First-principles data

crystal & space group & case & method & remark & result & measured \\
\hline
Mo2Ge3 & C2/m & on the lattice of Ta2Ge3 & DFT-PBEsol & - & density of states within about 0.2 eV of the Fermi level 0.693 states/eV per atom & - \\
Sc$_4$Hf$_2$TlIn & P4/mmm & - & DFT (LDA) & - & density of states within about 0.4 eV of the Fermi level 1.049 states/eV per atom & - \\
Pt$_5$Cu$_3$ & R$\bar{3}$m & - & MACE-MPA-0 (machine-learned potential) & without LO-TO splitting & highest zone-center phonon frequency 207 cm⁻¹ & - \\
BiInSe$_3$ & R3m & - & HSE06+D3 & - & mean electron effective mass 0.18 electron masses & - \\
PtCo$_4$Ni$_3$ & P3m1 & - & hybrid DFT (HSE06) & - & formation energy -0.13 eV per atom & - \\
Mn3Pt5 & P4/mmm & - & PET-OMat-S (machine-learned potential) & not the ground state & lowest optical phonon at the zone centre (negative if imaginary) 44.79 cm⁻¹ & - \\
SrNiF$_4$ & Cmcm & - & WC & doubtful & mean electron effective mass 1.56 electron masses & - \\
Rb$_4$IrS$_4$ & C2/m & - & DFT-PBEsol & not the ground state; without LO-TO splitting & highest zone-center phonon frequency 377 cm⁻¹ & - \\
AgNaIn$_2$Te$_4$ & I$\bar{4}$2m & in the unit cell of AgCuIn$_2$Te$_4$ & AM05 & - & calculated band gap 0.45 eV & - \\
Ni2AuAl & P4/mmm & - & MACE-MPA-0 (machine-learned potential) & - & formation energy -0.33 eV per atom & - \\
NbCo$_3$ & Fm$\bar{3}$m & in the unit cell of NbCu$_3$ & SCAN & - & net magnetic moment 1.22 μB per atom & unstrained NbCo3 (C15, Fd-3m): saturation moment per atom = 0.128 μB \\
Y$_3$CoGaS$_7$ & P6$_3$ & - & SevenNet-0 (machine-learned potential) & - & elastic constant C44 25.88 GPa; Poisson's ratio (Hill average) 0.313; longitudinal speed of sound in a polycrystal 4.665 km/s; transverse speed of sound in a polycrystal 2.433 km/s; elastic Debye temperature 296.3 K & - \\
Ge$_4$RuP$_4$ & P1 & -2.25% [100] uniaxial strain & MVS & - & hole mass (harmonic mean over directions) 0.996 m_e & - \\
MgFeIr$_2$ & Fm$\bar{3}$m & - & SOGGA & without LO-TO splitting & highest zone-center phonon frequency 368 cm⁻¹ & - \\
ZrV$_3$Co$_4$Ge$_4$ & Pm & in the unit cell of V$_3$WCo$_4$Ge$_4$ & DFT-PBEsol & - & calculated band gap 0.00 eV & - \\
Rb4CuAgP2 & Cm & - & hybrid DFT (HSE06) & - & calculated band gap 1.84 eV & - \\
MnWP$_2$ & P6$_3$/mmc & - & DFT-PBEsol & - & density of states within about 0.2 eV of the Fermi level 0.498 states/eV per atom; shear modulus (Hill average) 136.8 GPa; Young's modulus (Hill average) 337.1 GPa; elastic constant C11 330.3 GPa; elastic constant C12 116.0 GPa; elastic constant C13 157.0 GPa & - \\
Lu$_8$AsP$_3$Sb$_4$ & I4/mmm & - & HSE03 & - & density of states within about 0.4 eV of the Fermi level 0.092 states/eV per atom & - \\
YAlO3 & Pnma & +0.5% biaxial strain in the (001) plane & DFT-PBEsol & - & calculated band gap 5.67 eV & - \\
Xe & Im$\bar{3}$m & at a pressure of 1.5 GPa & HSE06+D3 & - & volume 52.0 Å³ per atom & - \\
LaPd$_2$ & Fd$\bar{3}$m & - & TPSS & - & calculated band gap 0.00 eV & - \\
K4OBr2 & I4/mmm & +1% uniaxial strain along [110] & vdW-DF-cx & doubtful & hole mass (harmonic mean over directions) 1.513 m_e & - \\
Cd$_3$Zn$_2$S$_4$Se & Imm2 & - & SOGGA & doubtful: it includes the strain energy of another functional's geometry & formation energy -0.46 eV per atom & - \\
Hf$_2$S$_2$SeTe & Cm & at a pressure of 1 GPa & r2SCAN+D3(BJ) & - & lattice constant a 13.74 Å; lattice constant b 3.720 Å; lattice constant c 6.415 Å; density 7.053 g/cm³; mean distance to the nearest neighbour 2.599 Å; shortest distance from Te to its first shell of neighbours 2.863 Å & - \\
Zr4RhPdP2 & Pm & - & PET-OMat-S (machine-learned potential) & - & formation energy -1.02 eV per atom & - \\
Ga3Al4P6N & R3m & - & PET-MAD-S 1.6 (machine-learned potential) & without LO-TO splitting & highest zone-center phonon frequency 614 cm⁻¹ & - \\
RbLiZnTe$_2$ & I$\bar{4}$m2 & - & hybrid DFT (HSE06) & doubtful: it includes the strain energy of another functional's geometry & formation energy -1.00 eV per atom & - \\
Mn3N2 & I4/mmm & +1% biaxial strain in the (001) plane & PET-OMat-S (machine-learned potential) & not the ground state & energy relative to the unstrained cell 2.150 meV/atom; mean in-plane stress, positive in tension 3.305 GPa & - \\
UCo2Ni2In & Imm2 & - & DFT (r2SCAN) & - & lattice constant a 4.812 Å; lattice constant b 4.952 Å; lattice constant c 6.930 Å; density 11.83 g/cm³; mean distance to the nearest neighbour 2.549 Å & - \\
C17H15NO4 & P1 & -1% biaxial strain in the (001) plane & PET-MAD-S 1.6+D3(BJ) (machine-learned potential) & - & energy relative to the unstrained cell 0.018 meV/atom; mean in-plane stress, positive in tension -0.091 GPa & - \\
Ag$_5$Au$_7$Sb$_4$O$_{16}$ & P2 & - & DFT-PBEsol & - & density of states within about 0.4 eV of the Fermi level 0.195 states/eV per atom & - \\
Li$_4$SiGeS$_6$ & Cm & biaxial ε$_∥$ = +1.5%, (001) plane & hybrid DFT (HSE06) & - & calculated band gap 2.43 eV & - \\